DFT results

Within r²SCAN, AlSiTa6 (Pm-3, cubic) is found to have a ΔE_f of -0.22 eV per atom.